Calculated properties

Task: estimate the RPBE result for diffusion of the Si vacancy in bulk B20 CoSi (remark: the same calculation in r2SCAN missed its lab check; not relaxed in its magnetic state).
Answer: migration energy (Em) 0.92 eV

Q: What does optB86b-vdW on r²SCAN geometries give for Al migration by the interstitial mechanism in TiN [Fm-3m] (remark: not checked against measurements)?
A: The migration barrier in all three dimensions is 1.85 eV and the solution energy at the highest saddle point, relative to bulk Al is 9.73 eV.

Q: What does RPBE give for the point defect V_{Ru} in Al3Ru2 [I4/mmm] (remark: the same calculation in r2SCAN missed its lab check on diffusion in compounds; uses lower magnetic states in which it wasn't relaxed)?
A: The migration barrier in the basal plane is 2.30 eV and the Ea for diffusion in the a–b plane, formation energy included, stoichiometric material at 300 °C is 4.17 eV.

Task: estimate the RPBE on r²SCAN geometries result for titanium diffusion by exchange with a vacancy in ScAl3 [Pm-3m] (replacing aluminum, with an aluminum-site vacancy as its partner) (remark: not checked against measurements; an upper bound; activation energies built on it missed their lab check).
Answer: migration barrier in all three dimensions 1.09 eV and E_saddle,max (solute hops) − E_min (solute–vacancy pair) 0.90 eV

Q: What does DFT (r2SCAN) give for the point defect Al_{i} in AlCu [C2/m] (cell_angle_beta 125) (remark: this method missed its lab check on diffusion in compounds; its lowest form is Al on Cu's site plus Cu interstitial; the path runs obliquely to this direction)?
A: The activation energy for migration along [100] is 1.28 eV, the sum of defect formation energy and migration barrier along a, stoichiometric crystal at 300 °C is 2.17 eV and the a-direction migration barrier Em (reference: lowest metastable intermediate on the path) is 0.63 eV.

Q: What does DFT (r2SCAN) give for the Ni vacancy on Si-terminated fluorite NiSi2(311) (ideal bulk truncation, energetically most favorable termination) (remark: this method missed its lab check on pure metals' adatoms; its lowest form is Si vacancy plus Si on Ni's site; a lower path may exist; a lower form of the defect may exist; may depend on the cell's size; this ideal face wouldn't be stable in equilibrium)?
A: The migration barrier along [0-11] is 1.71 eV and the saddle-point energy for hopping along [0-11], referenced to the unreconstructed defect is 1.14 eV.

Q: What does RPBE on r²SCAN geometries give for interstitial indium diffusion in WSi2 [I4/mmm] (remark: not checked against measurements; a lower, disordered structure isn't counted)?
A: The migration barrier within the (001) plane is 1.90 eV and the upper limit on the migration energy for diffusion in all three dimensions is 3.40 eV.

Task: estimate the RPBE result for diffusion of the Si self-interstitial along the Σ11 (113)[1-10] symmetric tilt grain boundary in fluorite CoSi2 (remark: not checked against measurements; may depend on the cell's width).
Answer: migration barrier along [1-10] 1.12 eV and migration barrier along [33-2] 1.12 eV

Task: estimate the DFT (PBEsol) result for interstitial sulfur diffusion in bixbyite In2O3 [Ia-3] (path: the lowest for long-range travel, charge +2) (remark: not checked against measurements).
Answer: barrier height for migration 1.31 eV

Q: What does PBEsol on r²SCAN geometries give for sodium diffusion by exchange with a vacancy in NiSi [Pnma] (substitutional on the Si site, paired with a Si vacancy, b < a < c setting) (remark: not checked against measurements; activation energies built on it missed their lab check)?
A: The migration energy along [010] is 1.58 eV, the upper limit on the migration energy for diffusion in all three dimensions is 1.85 eV and the E_saddle,max (solute hops) − E_min (solute–vacancy pair) is 0.23 eV.

Q: What does DFT (PBEsol) give for the point defect V_{Ca} in CaAl4 [I4/mmm] (remark: the same calculation in r2SCAN missed its lab check on diffusion in compounds; a lower path may exist)?
A: The migration barrier in the basal plane is 2.79 eV and the Ea for diffusion in the a–b plane, formation energy included, stoichiometric material at 300 °C is 3.41 eV.

Q: What does RPBE give for the Al vacancy on Al-terminated D023 Al3Zr(112) (ideal bulk truncation, energetically most favorable termination) (remark: the same calculation in r2SCAN missed its lab check on pure metals' adatoms)?
A: The migration barrier along [-110] is 0.59 eV and the ΔEf + ΔEm for diffusive transport along [-110], stoichiometric crystal at 300 °C is 1.76 eV.

Q: What does DFT (r2SCAN) give for Y on Si's site paired with one Si vacancy in YSi [Cmcm] (remark: this method missed its lab check on diffusion in compounds; a lower path may exist; uses lower magnetic states in which it wasn't relaxed)?
A: The Em along b is 4.13 eV and the Qb (formation plus migration), stoichiometric composition at 300 °C is 9.38 eV.

Task: estimate the DFT (PBEsol) result for interstitial carbon diffusion in zincite (ZnO) (path: the lowest for long-range travel within one plane, charge +2) (remark: not checked against measurements).
Answer: barrier height for migration 1.02 eV

Q: What does DFT (PBEsol) give for V_Ca–V_Si complex in CaSi2 [R-3m] (remark: the same calculation in r2SCAN missed its lab check on diffusion in compounds)?
A: The migration barrier in the basal plane is 0.53 eV and the Ea for diffusion in the a–b plane, formation energy included, stoichiometric material at 300 °C is 2.80 eV.

Task: estimate the DFT (r2SCAN) result for Y vacancy in Al3Y [P63/mmc] (remark: this method missed its lab check on diffusion in compounds; a lower path may exist).
Answer: migration barrier in the basal plane 3.77 eV, Ea for diffusion in the a–b plane, formation energy included, stoichiometric material at 300 °C 5.52 eV, activation energy for basal migration, measured from the lowest-lying metastable configuration on the path 2.41 eV, migration energy Em (∥ c) 3.77 eV, activation enthalpy for diffusion parallel to c, ΔHf + ΔHm, at stoichiometry and 300 °C 5.52 eV and activation energy for c-axis migration, measured from the lowest-lying metastable configuration on the path 2.41 eV

Task: estimate the DFT (PBEsol) result for the point defect V_{Al} in TiAl3 [I4/mmm] (D0_22 structure) (remark: the same calculation in r2SCAN missed its lab check on diffusion in compounds).
Answer: migration barrier in the basal plane 0.75 eV, Ea for diffusion in the a–b plane, formation energy included, stoichiometric material at 300 °C 3.12 eV, activation energy for basal migration, measured from the lowest-lying metastable configuration on the path 0.53 eV, migration energy Em (∥ c) 1.17 eV and activation enthalpy for diffusion parallel to c, ΔHf + ΔHm, at stoichiometry and 300 °C 3.54 eV

Task: estimate the DFT (PBEsol) result for interstitial zinc diffusion in zinc-blende Si0.5Ge0.5 (an ordered alloy, path: the lowest for long-range travel, charge +2) (remark: not checked against measurements).
Answer: barrier height for migration 0.36 eV

Q: What does hybrid DFT (HSE06) give for hafnium-vacancy-assisted migration of hafnium-site niobium in monoclinic HfO2 (path: the lowest for long-range travel along one line, charge -3) (remark: not checked against measurements)?
A: The barrier height for migration is 3.30 eV.

Task: estimate the RPBE result for Pd_ad on Pd/Si-terminated Pd2Si(11-21) (Fe2P type) (lowest-energy surface reconstruction found within the (1×1) cell) (remark: the same calculation in r2SCAN missed its lab check on pure metals' adatoms; the crystal distorts easily, so it may depend on the cell; the path runs obliquely to this direction).
Answer: migration barrier along [11-2] 0.66 eV, ΔEf + ΔEm for diffusive transport along [11-2], stoichiometric crystal at 300 °C 1.30 eV, ΔE_mig (∥ [11-2], relative to lowest metastable state on path) 0.44 eV, migration barrier across [11-2] 0.66 eV, ΔEf + ΔEm for diffusive transport perpendicular to [11-2], stoichiometric crystal at 300 °C 1.30 eV and transition-state energy above the lowest-lying metastable state on the migration path across [11-2] 0.44 eV

Task: estimate the DFT (r2SCAN) result for interstitial phosphorus diffusion in wurtzite BeO [P6_3mc] (path: the lowest for long-range travel, charge -1) (remark: not checked against measurements).
Answer: barrier height for migration 1.05 eV

Task: estimate the DFT (r2SCAN) result for hafnium-on-silicon-site plus silicon monovacancy pair in Hf2Si [I4/mcm] (remark: this method missed its lab check on diffusion in compounds).
Answer: migration energy Em (∥ c) 2.58 eV, activation enthalpy for diffusion parallel to c, ΔHf + ΔHm, at stoichiometry and 300 °C 8.32 eV and activation energy for c-axis migration, measured from the lowest-lying metastable configuration on the path 1.73 eV

Q: What does DFT (PBEsol) give for an isolated Mo adatom on C2/m-phase Al8Mo3(201) with Al surface termination (topmost atoms moved to the most stable positions found in the ideal cut's cell, axes with β = 101°) (remark: the same calculation in r2SCAN missed its lab check on pure metals' adatoms; a lower form of the defect may exist; may not be converged with the cell's size; this form of the face wouldn't be stable in equilibrium)?
A: The migration barrier along [0-10] is 1.00 eV and the ΔEf + ΔEm for diffusive transport along [0-10], stoichiometric crystal at 300 °C is 1.90 eV.

Q: What does DFT (PBEsol) give for Al on Zr's site paired with one Zr vacancy in ZrAl [Cmcm] (remark: the same calculation in r2SCAN missed its lab check on diffusion in compounds; its lowest form is Al vacancy plus 2 × Al on Zr's site; a lower path may exist)?
A: The Em along b is 1.96 eV, the Qb (formation plus migration), stoichiometric composition at 300 °C is 5.61 eV and the ETS for migration along [010], with the unreconstructed defect as the energy zero is 1.78 eV.